[r²SCAN] U3Ga5 (Cmcm): Bader volume averaged over U sites = 23.3 Å3, Bader volume averaged over Ga sites = 20.3 Å3
[r²SCAN] Y2Ru3Rh (R-3m): Bader volume averaged over Y sites = 14.3 Å3, Bader volume averaged over Ru sites = 19.1 Å3, Bader volume averaged over Rh sites = 19.8 Å3
[r²SCAN] half-Heusler HfRhSb (F-43m): Bader volume averaged over Hf sites = 14.7 Å3, Bader volume averaged over Rh sites = 21.6 Å3, Bader volume averaged over Sb sites = 25.1 Å3
[r²SCAN+rVV10] Fr2VS2 (Ibam): Bader volume averaged over Fr sites = 42.2 Å3, Bader volume averaged over V sites = 12.8 Å3, Bader volume averaged over S sites = 34.5 Å3
[r²SCAN] Co6GeSi (P4/mmm): Bader volume averaged over Co sites = 10.6 Å3, Bader volume averaged over Ge sites = 12.7 Å3, Bader volume averaged over Si sites = 11.5 Å3
[r²SCAN] pyrite-type RhSe2 (Pa-3): Bader volume averaged over Rh sites = 15.9 Å3, Bader volume averaged over Se sites = 19.7 Å3
[r²SCAN+U] Co3(SeO3)3·H2O (P-1): Bader volume averaged over Co sites = 9.7 Å3, Bader volume averaged over H sites = 1.6 Å3, Bader volume averaged over Se sites = 17.4 Å3, Bader volume averaged over O sites = 14.3 Å3
[r²SCAN+U+rVV10] Cs2CaNiCl6 (R-3m): Bader volume averaged over Cs sites = 36.8 Å3, Bader volume averaged over Ca sites = 12.5 Å3, Bader volume averaged over Ni sites = 10.2 Å3, Bader volume averaged over Cl sites = 30.4 Å3
[r²SCAN] monoclinic Ag2Te: Bader volume averaged over Ag sites = 19.5 Å3, Bader volume averaged over Te sites = 30.2 Å3
[r²SCAN] SmCrB4 (Pbam): Bader volume averaged over Sm sites = 15.0 Å3, Bader volume averaged over Cr sites = 9.7 Å3, Bader volume averaged over B sites = 9.2 Å3
[r²SCAN] Mn5Ru (C2/m): Bader volume averaged over Mn sites = 13.1 Å3, Bader volume averaged over Ru sites = 19.0 Å3
[r²SCAN+rVV10] C5H6N6S4 (P-1): Bader volume averaged over C sites = 7.8 Å3, Bader volume averaged over H sites = 3.7 Å3, Bader volume averaged over N sites = 14.8 Å3, Bader volume averaged over S sites = 23.7 Å3
[r²SCAN] Nb6WIn (Pm-3): Bader volume averaged over Nb sites = 16.9 Å3, Bader volume averaged over W sites = 22.4 Å3, Bader volume averaged over In sites = 21.1 Å3
[r²SCAN+rVV10] GaSiS3 (P-31m): Bader volume averaged over Ga sites = 10.9 Å3, Bader volume averaged over Si sites = 6.8 Å3, Bader volume averaged over S sites = 26.9 Å3
[r²SCAN] Zr2TaRu5Si2 (P4/mbm): Bader volume averaged over Zr sites = 13.2 Å3, Bader volume averaged over Ta sites = 13.8 Å3, Bader volume averaged over Ru sites = 18.7 Å3, Bader volume averaged over Si sites = 10.2 Å3
[r²SCAN] MgPt7Sb2P2 (I4/mmm): Bader volume averaged over Mg sites = 5.0 Å3, Bader volume averaged over Pt sites = 20.1 Å3, Bader volume averaged over Sb sites = 21.9 Å3, Bader volume averaged over P sites = 14.8 Å3
[r²SCAN] RbSc(CO3)2 (C2/c): Bader volume averaged over Rb sites = 25.0 Å3, Bader volume averaged over Sc sites = 8.5 Å3, Bader volume averaged over C sites = 3.2 Å3, Bader volume averaged over O sites = 15.6 Å3
[r²SCAN] LaHfCuAs3 (P21/m): Bader volume averaged over La sites = 22.2 Å3, Bader volume averaged over Hf sites = 14.1 Å3, Bader volume averaged over Cu sites = 13.4 Å3, Bader volume averaged over As sites = 28.5 Å3
[r²SCAN] K6PbF8 (R-3): Bader volume averaged over K sites = 19.0 Å3, Bader volume averaged over Pb sites = 20.3 Å3, Bader volume averaged over F sites = 17.4 Å3
[r²SCAN] CrCoP (Pnma): Bader volume averaged over Cr sites = 9.7 Å3, Bader volume averaged over Co sites = 10.4 Å3, Bader volume averaged over P sites = 14.3 Å3
[r²SCAN+U] CaCuMg14O16 (Pmmm): Bader volume averaged over Ca sites = 9.7 Å3, Bader volume averaged over Cu sites = 8.7 Å3, Bader volume averaged over Mg sites = 4.6 Å3, Bader volume averaged over O sites = 14.1 Å3
[r²SCAN] Y2Ni6B (Fm-3m): Bader volume averaged over Y sites = 13.0 Å3, Bader volume averaged over Ni sites = 13.8 Å3, Bader volume averaged over B sites = 8.6 Å3
[r²SCAN] Ti4ZnSnN2 (P-6m2): Bader volume averaged over Ti sites = 10.1 Å3, Bader volume averaged over Zn sites = 21.1 Å3, Bader volume averaged over Sn sites = 24.3 Å3, Bader volume averaged over N sites = 11.7 Å3
[r²SCAN] beta-LaB5O9: Bader volume averaged over La sites = 18.0 Å3, Bader volume averaged over B sites = 1.4 Å3, Bader volume averaged over O sites = 13.8 Å3